Computed values

(10-12) hexagonal Ca2MoN4V surface (P63/mmc, No. 194); r²SCAN; surface energy: 1.57 J/m2
CrVTe4 (P21/m); r²SCAN+rVV10; volume: 26.6 Å³/atom
monoclinic Na3O12P3SnZn (Cc, No. 9); HSE06; magnetic moment: 0.00 μB/atom
tetragonal Mg2O4V (I41/amd, No. 141); r²SCAN+U; formation energy: -2.79 eV/atom
monoclinic F5InMn2 (P21, No. 4); r²SCAN+U; volume: 14.1 Å³/atom
monoclinic GdO2 (C2/m, No. 12); r²SCAN; largest atomic moment: 6.85 μB; magnetisation: 0.00 T; lead of parallel spins over the best other order: -3 meV per magnetic atom
V4O9(OH) (Aem2); HSE06; calculated band gap: 2.05 eV
rhombohedral Fe2MgNiSc4 (R3m, No. 160); r²SCAN; shear modulus: 26 GPa; Young's modulus: 70 GPa
hexagonal O2W (P63/mmc, No. 194); rev-vdW-DF2; formation energy: -2.05 eV/atom [lab value: O2W (monoclinic, P21/c): formation enthalpy = -2.037 eV/atom (298 K)]
Nb2Mn3Si (P63/mmc), double counting: fixed, bands: pbesol, kelvin: 600; PBEsol+DMFT at 600 K with a fixed double counting, paramagnetic; paramagnet's gap by DMFT: 0.0 eV; mass enhancement by DMFT: 2.32; electronic heat capacity coefficient γ by DMFT, per formula unit: 68.8 mJ/(mol K²); paramagnet's largest lasting local moment along one axis by DMFT: 1.14 μB; largest instantaneous local moment along one axis by DMFT: 2.28 μB
K3CoTa4Si2O17 (C2/m); r²SCAN; density: 6.80 g/cm³; energy above competing phases: 79 meV/atom; cohesive energy: 6.35 eV/atom
(331) cubic Mn2NbSi surface (Fm-3m, No. 225); r²SCAN+rVV10; work function: 3.98 eV